compound & space group & system & functional & remark & result \\
\hline
(101) face of alpha-cristobalite SiO$_2$ carrying 4.9 hydroxyls per square nanometre as single silanols & - & C atom (in C4H9Cl2HfO; bonded to 3 H and C; one of 3 alike) of the adsorbed product of the step O-HfCl3* + tBuOH → O-HfCl2(OtBu)* + HCl (earlier: HfCl4 binds at O-H and loses Cl as HCl), coverage 0.61 per nm² & r2SCAN+rVV10 & the product may have lower forms & d_C-H 1.09 Å; r(C-C) 1.52 Å; height relative to the topmost heavy atom of the surface before adsorption 3.0 Å \\
transfer of one hydrogen atom from CH$_3$CHCH$_2$* to the surface, leaving CH$_2$CHCH$_2$*, on Co/Si-terminated CoSi(100) with Si preadsorbed at an areal density of 15.4 nm⁻² & - & 1.17 nm² cell & rev-vdW-DF2 & the barrier may be too high, as the path starts above the reactants' lowest state; the surface itself rearranges; the layer rearranges into a higher form than its reference, and a lower one may exist & C–H distance in the transition state, breaking bond 1.37 Å; magnitude of the imaginary frequency at the transition state in the rigid-slab approximation 816 cm^-1; net charge on the adsorbate at the saddle point (Bader partitioning) -0.56 e; change in forward activation energy on including zero-point energy -0.18 eV \\
3C-SiC & F-43m & K on C's site & HSE06 & a less sure level & luminescence band width at 300 K for capture of a hole by the defect with charge +2 0.32 eV \\
(Mg, V)-codoped AlN in the rocksalt structure (16.7% and 8.33% of cation sites, respectively) & - & stress-free, one quasi-random Al36Mg8V4N48 cell & HSE06 on r2SCAN+rVV10 geometries & not checked against measurements & valence band top measured from that of the wurtzite phase, using anion alignment 0.24 eV; ΔCBM vs. wurtzite, anion alignment -0.24 eV \\
SiCl adlayer on the Mo/Si-terminated (110) surface of tetragonal MoSi$_2$ & - & 1.25 nm² cell & rev-vdW-DF2 & at best metastable in rev-vdW-DF2 & φ (coverage 8.8 nm⁻²) 5.48 eV; q$_{Bader}$ per adsorbate (average, 8.8 nm⁻²) -0.06 e \\
Al$_3$Ni$_2$ & P$\bar{3}$m1 & point defect $\mathrm{N_{i}}$ & LAK + defect scattering theory & not checked against measurements & Δρ$_0$,avg/c in the dilute limit 30.2 μΩ cm per at.% \\
pentamolybdenum trisilicide & I4/mcm & single Mo self-diffusion hop by the vacancy mechanism, 2.86 Å jump with fractional vector 0, 0.15, -0.5, from the 16k Mo site to an equivalent one & r2SCAN & not checked against measurements & activation barrier for the jump 2.92 eV \\
amorphous InGaZnO4 (cooled at 3 K/ps) & - & Zn atom (bonded to 5 O; to 4 O without the defect; 3.68 Å from the defect) at an O vacancy holding two H (charge +2; as one H on metal and a hydroxyl; the missing O was bonded to 2 In, 1 Ga and 1 Zn; nearest metals Ga at 1.9 Å, Zn at 2.1 Å, In at 2.3 Å, In at 2.5 Å and Zn at 3.3 Å) & r2SCAN & not checked against measurements; a learned potential made the glass; without the cell's charged background, about 0.2 eV higher per unit of positive charge; with the core hole its sign may differ & Zn 1s XPS binding energy shift (initial-state approximation) referenced to the mean of all Zn sites in the defect-free film 0.02 eV; initial-state Zn 1s core-level binding energy shift relative to the same atom in the defect-free structure 0.02 eV \\
the reaction SiIN(C(CH3)(NCH3))(CH3)* → Me-amd* + SiI* on Si-terminated NiSi2(111) & - & Me-amd: N,N'-dimethylacetamidinate & harmonic transition-state theory on optB88-vdW//rev-vdW-DF2 & the same calculation in rev-vdW-DF2 missed its lab check on barriers; a lower path, on which other bonds change too, may exist & log10(k$_f$/s⁻¹) at 200 °C 4.6; log10(k$_f$/s⁻¹) at 300 °C 6.1; log10(k$_f$/s⁻¹) at 400 °C 7.1; log10 of the reverse reaction rate per site in s⁻¹ at unit coverages and 300 °C 5.5 \\
Ir(acac)3/N$_2$H$_4$ thermal ALD process for Ir on Ir(111) & - & doses: 10 Pa for 2 s then 100 Pa for 10 s, with 5 s purges, acac: acetylacetonate & a mean-field microkinetic model on rev-vdW-DF2 (worse than guessing on published processes) & this model missed its lab check; the model has no sink for the precursor's carbon, so any that stays limits growth; self-limited growth & net areal density of Ir atoms added per cycle at 400 °C 0.67 atoms/nm² \\
a-Si$_3$N$_4$ with 4.3 NH$_2$/nm² and 4.3 NH/nm² & - & reaction Ru(chd)(CO)3 → Ru(chd)(CO)2* + CO (Ru(chd)(CO)3 = tricarbonyl(1,3-cyclohexadiene)ruthenium) at a full inhibitor layer of butanal (bound by butanal → C4H8O*; 0.9 per nm²), 1.16 nm² cell & r2SCAN+rVV10 & not checked against measurements; an unconfirmed saddle; its edge-sharing tetrahedra may be unusually reactive; one patch of a glass that a learned potential made; the slab has a lower form & TS energy relative to separated reactants 0.79 eV; activation barrier from the adsorbed state 1.60 eV; transition-state energy difference between the inhibited and uninhibited surfaces (inhibited − uninhibited, each at its best site) -0.04 eV \\
gas-phase abstraction Ru(CH2CHCHCH2)(PhEt) + Cl → Ru(cyclo[C(CH2CH2)CHCHCHCHCH])(CH2CHCHCH2) + HCl & - & PhEt: ethylbenzene & r2SCAN-D4//ωB97X-D3(BJ) & the same calculation in ωB97M-V missed its lab check on activation energies; the saddle lies below the separated products & activation enthalpy at 298 K relative to the separated reactants on the doublet surface -46.5 kJ/mol \\
Mo/1H-MoS$_2$ monolayer with one upper-face S monovacancy (one Mo atom, no substrate) & - & at the transition state for passing through & r2SCAN+rVV10 & - & deformation energy, E$_{def}$, of the 2D sheet 5.84 eV \\
ZrBr3 adsorbed on Si-terminated ZrSi2(021) (axes c < a < b) & - & - & r2SCAN+rVV10//rev-vdW-DF2 & the same calculation in rev-vdW-DF2 missed its lab check & E$_{ad}$ (negative = bound) -3.59 eV; E$_{form}$ (ref. Zr(s), HBr(g), H$_2$(g)) -6.71 eV \\
interstitial F in amorphous In-Ga-Zn oxide (In:Ga:Zn = 2:1:1) & - & charge -1, as a fluoride ion, with F bonded to Zn at 2.10 Å, Zn at 2.19 Å, In at 2.26 Å & r2SCAN & a learned potential made the glass & highest defect-mode frequency in the harmonic, fixed-host approximation 314 cm^-1; atoms-in-molecules (AIM) charge on that fluorine atom -0.80 e \\
isolated Mg⁰–Sb⁰ atom pair & - & lowest electronic state found, head-on collision, by centre-of-mass energy & scalar-relativistic PBE0 & not checked against measurements; the basis may hold a barely bound electron too tightly & minimum approach distance at an energy of 3000 eV 0.3547 Å \\